Relaxed structures from a DFT study of Mn on B's site in BAs (F-43m)

They can include metastable forms and reference structures, such as a clean host or a free molecule. Learned potentials proposed many of the starting structures, and made any amorphous part.

A periodic cell (As128B127Mn, charge +1, net moment 3 μB), relaxed in r2SCAN:
256
Lattice="-9.569 9.569 9.569 9.569 -9.569 9.569 9.569 9.569 -9.569" pbc="T T T"
B 9.571 7.174 -7.175
B 7.187 9.556 -7.172
As 5.981 8.367 -5.98
B 7.175 7.174 -4.787
B 4.787 9.558 -4.778
As 3.588 3.59 -3.587
As 5.972 5.98 -3.597
As 10.763 5.985 -3.596
As 3.587 8.363 -3.58
As 8.368 8.379 -3.598
As 5.979 10.764 -3.587
As 3.586 13.146 -3.568
B 4.784 2.394 -2.39
B 2.392 4.783 -2.39
B 7.161 4.783 -2.41
B 11.961 4.788 -2.403
B 4.784 7.171 -2.391
B 9.566 7.187 -2.407
B 2.394 9.533 -2.356
B 7.176 9.57 -2.393
B 4.787 11.955 -2.381
B 2.392 14.35 -2.381
As 3.59 1.203 -1.189
As 8.376 1.198 -1.194
As 1.196 3.589 -1.194
As 5.982 3.59 -1.195
As 10.764 3.592 -1.21
As 3.589 5.977 -1.192
As 8.347 5.99 -1.228
As 1.196 8.352 -1.175
As 5.976 8.375 -1.198
As 3.587 10.757 -1.186
As 1.194 13.153 -1.188
B -0.001 0.001 0.003
B 4.784 0.002 0.002
B 2.391 2.396 0.004
B 7.181 2.394 0.002
B 11.948 2.364 -0.029
B 0 4.784 0.001
B 4.786 4.783 0.001
B 9.537 4.789 -0.044
B 2.393 7.165 0.012
B 7.171 7.18 -0.004
B 0.001 9.564 0.006
B 4.784 9.568 0.006
B 2.392 11.959 0.005
B -0.001 14.353 0.004
As 10.669 6.159 1.017
As 13.277 3.478 1.085
As 3.588 -1.195 1.198
As 1.196 1.198 1.197
As 5.982 1.197 1.198
As 10.765 1.183 1.201
As 15.57 1.17 1.192
As -1.195 3.588 1.196
As 3.59 3.59 1.198
As 8.379 3.594 1.202
As 1.196 5.976 1.201
As 5.981 5.981 1.196
As -1.195 8.373 1.199
As 3.589 8.369 1.2
As 8.347 8.405 1.187
As 1.196 10.763 1.199
As 5.972 10.774 1.197
As -1.196 13.158 1.198
As 3.586 13.158 1.198
As 1.196 15.549 1.197
As -1.191 17.936 1.196
B 2.392 0.002 2.392
B 7.162 -0.018 2.391
B 11.961 -0.01 2.396
B 9.538 2.349 2.397
B 0 2.393 2.392
B 4.786 2.393 2.392
B 14.377 2.359 2.406
B -2.391 4.784 2.393
B 2.392 4.784 2.393
B 7.177 4.784 2.393
Mn 11.873 4.785 2.393
B 0 7.176 2.393
B 4.786 7.176 2.394
B 9.538 7.22 2.388
B -2.382 9.582 2.388
B 2.392 9.567 2.394
B 7.162 9.587 2.394
B 0.002 11.963 2.392
B 4.78 11.965 2.394
B -2.393 14.353 2.393
B 2.391 14.353 2.393
As 1.196 -1.194 3.586
As 5.972 -1.205 3.589
As 10.763 -1.204 3.593
As -1.195 1.196 3.586
As 3.589 1.2 3.585
As 8.347 1.164 3.598
As 13.154 1.177 3.6
As -3.581 3.587 3.591
As 1.196 3.593 3.584
As 5.981 3.588 3.589
As -1.195 5.981 3.589
As 3.59 5.979 3.587
As 8.379 5.975 3.583
As -3.568 8.399 3.593
As 1.196 8.371 3.588
As 5.982 8.372 3.587
As -1.191 10.771 3.589
As 3.588 10.764 3.587
As -3.589 13.159 3.588
As 1.196 13.158 3.588
As -1.196 15.549 3.587
As 3.586 15.548 3.587
As 10.669 3.41 3.768
B 9.572 -4.783 4.782
B 2.392 -2.39 4.78
B 7.176 -2.395 4.782
B 11.961 -2.397 4.787
B 0.001 0.004 4.779
B 4.784 0.001 4.779
B 9.566 -0.015 4.795
B -2.39 2.39 4.787
B 2.393 2.404 4.773
B 7.171 2.388 4.789
B -4.76 4.771 4.819
B 0 4.785 4.784
B 4.786 4.785 4.784
B 9.538 4.78 4.829
B -2.391 7.177 4.785
B 2.391 7.173 4.781
B 7.181 7.175 4.783
B -4.785 9.576 4.786
B -0.001 9.568 4.782
B 4.784 9.567 4.783
B -2.393 11.962 4.782
B 2.392 11.96 4.782
B -0.001 14.353 4.781
B 11.962 2.307 4.87
As 5.981 -3.588 5.975
As 10.765 -3.591 5.983
As 3.587 -1.189 5.971
As 8.368 -1.206 5.987
As 10.762 1.138 6.039
As 1.196 1.217 5.96
As 5.976 1.193 5.984
As -1.195 3.591 5.981
As 3.589 3.592 5.978
As 8.347 3.579 6.013
As -3.567 5.985 6.008
As 1.196 5.98 5.98
As 5.982 5.979 5.981
As 10.764 5.976 5.995
As -5.975 8.396 6.005
As -1.194 8.375 5.983
As 3.59 8.366 5.974
As 8.376 8.371 5.979
As -3.586 10.771 5.984
As 1.196 10.763 5.976
As 5.983 10.762 5.975
As -1.198 13.159 5.976
As 3.588 13.157 5.974
B 2.394 0.036 7.141
B 9.568 -7.174 7.178
B 7.188 -4.78 7.163
B 4.787 -2.386 7.166
B 9.57 -2.398 7.181
B 7.176 -0.001 7.178
B 0.001 2.397 7.173
B 4.784 2.398 7.176
B 9.566 2.382 7.192
B -2.381 4.78 7.191
B 2.392 4.785 7.175
B 7.161 4.786 7.195
B -4.785 7.178 7.185
B -0.001 7.174 7.176
B 4.784 7.175 7.175
B 9.567 7.178 7.184
B -7.183 9.582 7.19
B -2.393 9.569 7.178
B 2.386 9.556 7.164
B 7.176 9.568 7.176
B -0.002 11.959 7.17
B 4.784 11.96 7.17
As 6.002 -5.985 8.346
As 1.193 -1.138 8.315
As 3.594 10.742 8.349
As 3.586 -3.577 8.353
As 8.374 -3.591 8.373
As 5.979 -1.195 8.372
As -1.201 1.206 8.367
As 3.587 1.206 8.366
As 8.368 1.19 8.383
As -3.588 3.588 8.379
As 1.196 3.591 8.371
As 5.972 3.588 8.382
As -5.981 5.981 8.38
As -1.191 5.981 8.38
As 3.588 5.979 8.372
As 8.371 5.979 8.378
As -8.373 8.375 8.378
As -3.586 8.376 8.379
As 1.196 8.368 8.371
As 5.983 8.367 8.37
B 4.808 -4.771 9.535
B 2.393 -2.307 9.484
B 7.178 -7.177 9.569
B 7.179 -2.39 9.567
B -0.003 0.015 9.559
B 4.787 0.011 9.563
B -2.394 2.395 9.572
B 2.392 2.397 9.567
B 7.175 2.395 9.572
B -4.785 4.784 9.573
B 0.003 4.783 9.572
B 4.78 4.786 9.574
B -7.177 7.178 9.572
B -2.393 7.174 9.57
B 2.392 7.174 9.568
B 7.176 7.176 9.572
B -0.002 9.563 9.568
B 4.784 9.562 9.568
As 5.988 -3.587 10.763
As 3.585 -1.177 10.754
As 1.194 1.204 10.761
As 5.981 1.202 10.766
As -1.196 3.59 10.766
As 3.586 3.59 10.767
As -3.589 5.98 10.767
As 1.196 5.98 10.766
As 5.98 5.979 10.766
As -1.198 8.368 10.767
As 3.588 8.367 10.765
B 4.808 -2.359 11.948
B 2.392 0.01 11.958
B -0.001 2.395 11.962
B 4.784 2.395 11.961
B -2.393 4.784 11.962
B 2.391 4.784 11.962
B -4.789 7.172 11.96
B -0.001 7.173 11.961
B 4.784 7.174 11.962
As 1.196 -1.183 13.154
As -1.198 1.201 13.156
As 3.588 1.202 13.158
As -3.589 3.589 13.156
As 1.196 3.589 13.157
As -1.196 5.979 13.157
As 3.586 5.979 13.156
As 3.708 -3.478 13.27
B 4.78 4.783 14.349
B 2.379 -2.364 14.383
B -0.002 0.006 14.355
B -2.393 2.395 14.353
B 2.391 2.395 14.355
B -4.785 4.785 14.351
As -1.191 3.588 15.543
As 1.196 1.201 15.552
As -1.194 1.194 17.94

A periodic cell (As128B127Mn, net moment 4 μB), relaxed in r2SCAN:
256
Lattice="-9.569 9.569 9.569 9.569 -9.569 9.569 9.569 9.569 -9.569" pbc="T T T"
B 7.21 9.535 -7.176
As 8.377 5.978 -5.979
As 5.987 8.364 -5.981
As 10.767 8.368 -5.979
B 9.571 4.785 -4.78
B 14.35 4.784 -4.78
B 7.178 7.172 -4.784
B 11.96 7.174 -4.78
B 4.787 9.56 -4.785
As 3.587 3.59 -3.589
As 8.375 3.592 -3.583
As 13.157 3.588 -3.582
As 5.972 5.98 -3.595
As 10.764 5.981 -3.582
As 3.587 8.368 -3.588
As 8.371 8.374 -3.589
As 5.979 10.766 -3.593
B 4.782 2.396 -2.391
B 9.572 2.396 -2.381
B 14.356 2.389 -2.391
B 2.392 4.784 -2.392
B 7.159 4.785 -2.404
B 11.961 4.784 -2.384
B 4.78 7.175 -2.394
B 9.565 7.18 -2.391
B 2.391 9.552 -2.381
B 7.173 9.571 -2.394
B 4.78 11.965 -2.403
As 3.587 1.204 -1.189
As 8.373 1.197 -1.191
As 1.197 3.589 -1.195
As 5.975 3.589 -1.196
As 10.77 3.594 -1.18
As 3.586 5.98 -1.195
As 8.342 5.984 -1.214
As 13.151 5.975 -1.18
As 1.196 8.365 -1.189
As 5.971 8.378 -1.2
As 3.584 10.767 -1.201
B 2.392 2.396 0.004
B 7.167 2.389 0.001
B 11.968 2.352 -0.017
B 0.003 4.784 0.001
B 4.78 4.785 0.001
B 9.528 4.792 -0.017
B 2.391 7.173 0.004
B 7.162 7.186 -0.001
B 0.004 9.571 0
B 4.777 9.576 -0.002
B 2.391 11.964 -0.004
B 4.781 14.354 -0.004
B 2.392 16.743 -0.004
As 13.315 3.429 1.11
As 10.606 6.139 1.11
As 15.601 1.144 1.196
As 1.198 1.193 1.196
As 5.971 1.189 1.197
As 10.758 1.18 1.2
As -1.19 3.585 1.196
As 3.586 3.589 1.198
As 8.356 3.582 1.2
As 1.197 5.98 1.198
As 5.973 5.984 1.196
As -1.188 8.38 1.197
As 3.585 8.376 1.196
As 8.32 8.425 1.196
As 1.198 10.77 1.195
As 5.96 10.785 1.195
As -1.192 13.16 1.195
As 3.582 13.162 1.194
As 1.201 15.544 1.194
As -1.177 17.921 1.195
B 2.391 -0.004 2.392
B 7.142 -0.034 2.392
B 11.96 -0.011 2.392
B 9.492 2.316 2.394
B 14.428 2.316 2.39
B 0.004 2.389 2.392
B 4.779 2.389 2.393
B -2.382 4.784 2.392
B 2.391 4.784 2.392
B 7.165 4.784 2.392
Mn 11.961 4.785 2.393
B 0.004 7.18 2.393
B 4.779 7.18 2.392
B 9.493 7.252 2.39
B -2.359 9.603 2.392
B 2.392 9.573 2.392
B 7.142 9.603 2.393
B 0.011 11.973 2.392
B 4.772 11.973 2.392
B -2.389 14.353 2.392
B 2.392 14.353 2.392
B 0.011 16.734 2.392
As 5.959 -1.217 3.59
As 10.761 -1.203 3.589
As 8.32 1.144 3.589
As -1.188 1.189 3.588
As 3.585 1.193 3.589
As 13.163 1.18 3.585
As -3.573 3.582 3.585
As 1.197 3.589 3.586
As 5.973 3.585 3.589
As -1.19 5.984 3.589
As 3.586 5.98 3.586
As 8.356 5.986 3.585
As -3.537 8.425 3.589
As 1.198 8.376 3.589
As 5.971 8.38 3.588
As -1.176 10.785 3.59
As 3.585 10.769 3.59
As -3.586 13.16 3.589
As 1.201 13.163 3.591
As 5.975 13.16 3.59
As 3.582 15.544 3.591
As 10.605 3.429 3.675
B 7.169 -2.399 4.787
B 11.96 -2.396 4.784
B 0.004 -0.002 4.785
B 4.777 -0.007 4.787
B 9.559 -0.014 4.786
B -2.384 2.389 4.784
B 2.391 2.395 4.78
B 7.162 2.382 4.786
B 11.953 2.352 4.802
B -4.745 4.792 4.802
B 0.003 4.785 4.784
B 4.78 4.784 4.784
B 9.528 4.776 4.802
B -2.379 7.186 4.786
B 2.392 7.173 4.78
B 7.167 7.179 4.784
B -4.775 9.583 4.786
B 0.006 9.576 4.787
B 4.779 9.571 4.785
B -2.386 11.967 4.787
B 2.392 11.964 4.789
As 5.977 -3.592 5.986
As 10.765 -3.59 5.98
As 3.584 -1.199 5.986
As 8.367 -1.205 5.985
As 1.196 1.204 5.974
As 5.971 1.19 5.985
As 10.76 1.166 5.999
As -1.192 3.589 5.981
As 3.586 3.589 5.98
As 8.342 3.584 5.999
As 13.151 3.594 5.964
As -3.559 5.985 5.999
As 1.197 5.98 5.98
As 5.975 5.979 5.981
As 10.77 5.975 5.964
As -5.977 8.403 5.999
As -1.188 8.378 5.985
As 3.587 8.365 5.974
As 8.373 8.372 5.976
As -3.584 10.774 5.985
As 1.199 10.767 5.986
As 5.981 10.763 5.98
B 9.572 -7.175 7.175
B 7.193 -4.786 7.165
B 4.78 -2.397 7.188
B 9.57 -2.396 7.178
B 2.391 0.017 7.165
B 7.173 -0.003 7.179
B 0.001 2.396 7.175
B 4.78 2.394 7.178
B 9.565 2.389 7.176
B -2.376 4.785 7.188
B 2.392 4.784 7.177
B 7.159 4.783 7.188
B 11.961 4.784 7.168
B -4.782 7.18 7.176
B 0.003 7.175 7.178
B 4.782 7.173 7.175
B 9.572 7.172 7.166
B -7.177 9.586 7.188
B -2.39 9.571 7.179
B 2.392 9.552 7.165
B 7.179 9.566 7.175
As 6.01 -5.985 8.355
As 8.377 -3.59 8.373
As 1.191 -1.166 8.355
As 5.979 -1.197 8.378
As -1.202 1.205 8.369
As 3.587 1.201 8.373
As 8.371 1.194 8.374
As -3.591 3.592 8.368
As 1.196 3.59 8.374
As 5.972 3.589 8.38
As 10.764 3.588 8.367
As -5.981 5.981 8.367
As -1.189 5.98 8.38
As 3.587 5.979 8.374
As 8.375 5.977 8.368
As -3.588 8.374 8.374
As 1.196 8.367 8.373
As 5.985 8.364 8.369
As 3.592 10.735 8.355
B 7.19 -7.187 9.568
B 4.824 -4.792 9.552
B 2.384 -2.352 9.552
B 7.185 -2.389 9.57
B -0.01 0.014 9.568
B 4.787 0.009 9.57
B -2.4 2.398 9.567
B 2.391 2.396 9.57
B 7.178 2.397 9.569
B 0.003 4.784 9.573
B 4.78 4.784 9.573
B 9.571 4.784 9.565
B -2.395 7.172 9.569
B 2.392 7.173 9.57
B 7.183 7.17 9.567
B -9.563 9.562 9.567
B -4.79 9.567 9.569
B -0.004 9.56 9.57
B 4.793 9.555 9.568
As 5.996 -3.582 10.769
As 3.594 -1.18 10.769
As 1.192 1.203 10.765
As 5.987 1.205 10.766
As -1.2 3.591 10.764
As 3.587 3.59 10.767
As -3.594 5.978 10.764
As 1.196 5.979 10.767
As 5.983 5.978 10.764
As -5.984 8.368 10.764
As -1.204 8.364 10.766
As 3.591 8.366 10.765
B 4.86 -2.316 11.963
B 2.392 0.011 11.961
B -0.004 2.397 11.961
B 4.787 2.397 11.962
B -2.397 4.784 11.961
B 2.392 4.784 11.961
B -4.797 7.165 11.961
B -0.004 7.172 11.962
B 4.787 7.172 11.961
As 3.747 -3.429 13.244
As 1.19 -1.18 13.154
As -1.204 1.204 13.157
As 3.591 1.203 13.158
As 1.196 3.59 13.155
As -1.2 5.978 13.158
As 3.587 5.979 13.155
B 0.003 4.784 14.349
B 4.78 4.784 14.349
B 2.399 -2.352 14.371
B -0.004 0.009 14.353
B -2.395 2.397 14.354
B 2.392 2.396 14.353
As 1.197 1.201 15.55
As -1.189 3.589 15.543
As 1.199 -1.199 17.937
As -1.188 1.19 17.938

A periodic cell (As128B127Mn, charge -1, net moment 5 μB), relaxed in r2SCAN:
256
Lattice="-9.569 9.569 9.569 9.569 -9.569 9.569 9.569 9.569 -9.569" pbc="T T T"
As 8.234 8.235 -8.234
B 9.55 7.129 -7.129
B 7.128 9.551 -7.129
As 8.372 5.944 -5.944
As 5.944 8.373 -5.944
B 4.78 4.78 -4.78
B 9.564 4.76 -4.76
B 7.17 7.17 -4.775
B 4.759 9.565 -4.76
As 3.584 3.584 -3.584
As 8.372 3.574 -3.574
As 13.15 3.592 -3.592
As 5.976 5.976 -3.581
As 10.762 5.979 -3.587
As 3.573 8.373 -3.574
As 8.371 8.371 -3.588
As 5.979 10.762 -3.587
As 3.592 13.15 -3.592
B 4.783 2.388 -2.388
B 9.567 2.384 -2.384
B 14.344 2.399 -2.398
B 2.388 4.784 -2.388
B 7.176 4.781 -2.388
B 11.956 4.788 -2.392
B 4.78 7.177 -2.388
B 9.567 7.177 -2.392
B 2.383 9.568 -2.384
B 7.176 9.568 -2.392
B 4.788 11.957 -2.392
B 2.398 14.344 -2.398
As 3.586 1.194 -1.193
As 8.372 1.192 -1.192
As 13.156 1.198 -1.197
As 1.193 3.587 -1.193
As 5.981 3.59 -1.193
As 10.764 3.588 -1.195
As 3.589 5.982 -1.193
As 8.373 5.981 -1.195
As 1.192 8.373 -1.192
As 5.981 8.374 -1.195
As 3.587 10.764 -1.195
As 1.197 13.157 -1.197
Mn 0 0 0
B 4.786 0 0
B 9.568 0 0
B 14.351 0 0
B 2.44 2.44 0.018
B 7.176 2.392 0.001
B 11.96 2.392 -0.001
B -0.001 4.786 0
B 4.809 4.809 0.005
B 9.568 4.784 0
B 2.391 7.177 0.001
B 7.185 7.185 0.001
B -0.001 9.569 0
B 4.784 9.569 0
B 2.391 11.961 -0.001
B -0.001 14.352 0
As 3.586 -1.194 1.194
As 8.372 -1.192 1.193
As 13.157 -1.198 1.198
As 5.98 1.198 1.198
As 10.765 1.192 1.193
As 15.551 1.194 1.194
As -1.194 3.587 1.194
As 3.624 3.625 1.196
As 8.373 3.588 1.196
As 13.155 3.59 1.193
As 1.197 5.981 1.198
As 5.994 5.995 1.196
As 10.764 5.981 1.196
As -1.193 8.373 1.193
As 3.587 8.374 1.196
As 8.376 8.377 1.197
As 1.192 10.765 1.193
As 5.981 10.764 1.196
As -1.198 13.157 1.198
As 3.589 13.156 1.193
As 1.193 15.551 1.194
As 1.334 1.334 1.335
B 4.783 -2.388 2.389
B 9.567 -2.384 2.384
B 14.344 -2.399 2.399
B 2.44 0.018 2.44
B 7.176 0.001 2.392
B 11.96 -0.001 2.392
B 0.017 2.44 2.44
B 4.793 2.399 2.399
B 9.569 2.384 2.384
B 14.353 2.388 2.389
B -2.389 4.784 2.389
B 2.398 4.794 2.399
B 7.181 4.788 2.392
B 11.96 4.781 2.388
B 0.001 7.177 2.392
B 4.788 7.181 2.392
B 9.57 7.177 2.392
B -2.384 9.568 2.384
B 2.383 9.57 2.384
B 7.176 9.57 2.392
B -0.002 11.961 2.392
B 4.78 11.961 2.388
B -2.399 14.344 2.399
B 2.388 14.354 2.389
As 3.584 -3.584 3.585
As 8.372 -3.574 3.574
As 13.15 -3.592 3.593
As 1.193 -1.194 3.587
As 5.981 -1.193 3.59
As 10.764 -1.195 3.588
As -1.194 1.194 3.587
As 3.624 1.196 3.625
As 8.373 1.195 3.588
As 13.155 1.193 3.59
As -3.585 3.584 3.585
As 1.195 3.625 3.625
As 5.987 3.592 3.593
As 10.764 3.574 3.574
As -1.194 5.982 3.59
As 3.592 5.987 3.593
As 8.375 5.979 3.587
As -3.575 8.373 3.574
As 1.195 8.374 3.588
As 5.979 8.376 3.587
As -1.196 10.764 3.588
As 3.573 10.765 3.574
As -3.593 13.15 3.593
As 1.193 13.156 3.59
B 4.78 -4.78 4.781
B 9.564 -4.76 4.76
B 2.388 -2.388 4.784
B 7.176 -2.388 4.781
B 11.956 -2.392 4.788
B -0.001 0 4.787
B 4.809 0.004 4.809
B 9.568 0 4.785
B -2.389 2.388 4.784
B 2.398 2.399 4.794
B 7.181 2.392 4.788
B 11.96 2.388 4.781
B -4.781 4.78 4.781
B 0.004 4.809 4.809
B 4.788 4.789 4.789
B 9.573 4.76 4.76
B -2.388 7.177 4.781
B 2.391 7.181 4.789
B 7.18 7.181 4.785
B -4.76 9.565 4.76
B -0.001 9.569 4.785
B 4.759 9.573 4.76
B -2.393 11.957 4.788
B 2.387 11.961 4.781
As 8.372 -5.944 5.944
As 10.764 5.944 5.944
As -5.945 8.373 5.944
As 5.944 10.765 5.944
As 5.976 -3.582 5.977
As 10.762 -3.587 5.979
As 3.589 -1.193 5.982
As 8.373 -1.195 5.982
As 1.197 1.198 5.981
As 5.994 1.196 5.995
As 10.764 1.195 5.982
As -1.194 3.59 5.982
As 3.592 3.592 5.988
As 8.375 3.587 5.979
As -3.582 5.976 5.977
As 1.195 5.995 5.995
As 5.984 5.985 5.985
As -1.196 8.374 5.982
As 3.586 8.376 5.979
As 8.375 8.375 5.983
As -3.588 10.762 5.979
As 1.195 10.764 5.982
B 9.55 -7.129 7.129
B 9.586 7.129 7.129
B -7.13 9.551 7.129
B 7.128 9.587 7.129
B 7.17 -4.775 7.171
B 4.78 -2.388 7.177
B 9.567 -2.392 7.177
B 2.391 0.001 7.177
B 7.185 0.001 7.185
B 0.001 2.392 7.177
B 4.788 2.392 7.181
B 9.57 2.392 7.177
B -2.388 4.781 7.177
B 2.391 4.788 7.181
B 7.18 4.785 7.181
B -4.776 7.17 7.171
B 0 7.185 7.185
B 4.784 7.181 7.181
B -2.393 9.568 7.177
B 2.391 9.57 7.177
As 8.234 -8.235 8.235
As -8.235 8.235 8.235
As 5.944 -5.944 8.373
As 3.573 -3.574 8.373
As 8.371 -3.588 8.372
As 1.192 -1.192 8.373
As 5.981 -1.195 8.374
As -1.193 1.192 8.373
As 3.587 1.195 8.374
As 8.376 1.196 8.377
As -3.575 3.574 8.373
As 1.195 3.588 8.374
As 5.979 3.587 8.376
As -5.945 5.944 8.373
As -1.196 5.981 8.374
As 3.586 5.979 8.376
As 8.375 5.982 8.376
As -3.589 8.371 8.372
As 1.196 8.377 8.377
As 5.982 8.375 8.376
B 7.128 -7.129 9.551
B 4.759 -4.76 9.565
B 2.383 -2.384 9.568
B 7.176 -2.392 9.568
B -0.001 0 9.569
B 4.784 0 9.569
B -2.384 2.384 9.568
B 2.383 2.384 9.57
B 7.177 2.392 9.57
B -4.76 4.76 9.565
B -0.001 4.784 9.569
B 4.759 4.76 9.574
B -7.129 7.129 9.551
B 7.128 7.129 9.587
B -2.393 7.177 9.568
B 2.391 7.177 9.57
As 5.979 -3.587 10.762
As 3.587 -1.195 10.765
As 1.192 1.192 10.766
As 5.981 1.195 10.765
As -1.196 3.588 10.765
As 3.573 3.574 10.765
As 5.944 5.944 10.765
As -3.588 5.979 10.762
As 1.195 5.981 10.765
B 4.788 -2.392 11.957
B 2.391 -0.001 11.961
B -0.002 2.392 11.961
B 4.78 2.388 11.961
B -2.393 4.788 11.957
B 2.387 4.781 11.961
As 3.592 -3.592 13.151
As 1.197 -1.198 13.157
As -1.198 1.198 13.157
As 3.589 1.193 13.156
As -3.593 3.592 13.151
As 1.193 3.59 13.156
B 2.398 -2.399 14.345
B -2.399 2.399 14.345
B -0.001 0 14.352
B 2.388 2.388 14.354
As 1.193 1.194 15.552
